Simulation summary

formula & symmetry & system & functional & shear modulus [GPa] & Young's modulus E [GPa] \\
\hline
Ni1 Si3 Y3 & C2/m & - & r2SCAN & 65 & 160 \\
La4GeSe3 & I4/mmm & - & r2SCAN & 39 & 99 \\
Be1 Ga1 O4 V1 & Pnma & - & r2SCAN & 116 & 295 \\
N5 Zr4 & I4/m & - & r2SCAN & 129 & 321 \\
Ge4 Sc7 & C2/m & - & r2SCAN & 54 & 135 \\
Co2 Ni1 Ti1 & P4/mmm & - & r2SCAN & 99 & 254 \\
Al2 Ca1 N4 Sr2 & C2/c & - & r2SCAN & 65 & 164 \\
La2NdAlBr3 & P4/mmm & - & r²SCAN+rVV10 & 27 & 68 \\
Al1 As1 Ba1 O1 & Cmcm & - & r2SCAN & 46 & 110 \\
Ba3 O13 V4 & C2/c & - & r2SCAN & 15 & 41 \\
H3 Li1 O6 Sn2 & Cm & - & r²SCAN+rVV10 & 33 & 89 \\
Ba1 K4 S12 Y6 & C2/m & - & r²SCAN+rVV10 & 28 & 69 \\
Ca1 O12 Sn3 Ti4 & I4mm & - & r2SCAN & 50 & 126 \\
α-yttrium trialuminide & - & - & r2SCAN & 45 & 112 \\
Ge1 N2 Ti3 & P63/mmc & - & r2SCAN & 125 & 312 \\
Cu1 Mg1 S3 Sc1 & R3m & - & r2SCAN & 37 & 95 \\
CoNi4 & I4/m & - & r2SCAN & 100 & 260 \\
radium oxide & P63/mmc & - & r2SCAN & 11 & 32 \\
cerium disilicide & I41/amd & non-spin-polarized & r2SCAN & 45.5 & 118 \\
Hg1 O6 Sr2 Te1 & P21/c & - & r2SCAN & 37 & 98 \\
KSc3As2Te2 & R-3m & - & r2SCAN & 34 & 85 \\
N2 Pt1 Th2 & P-3m1 & - & r²SCAN+rVV10 & 51 & 137 \\
Co4 Ga3 Ni4 O16 & P-4m2 & - & r2SCAN & 74 & 197 \\
Ge1 Hf2 O6 & C2/c & - & r2SCAN & 77 & 207 \\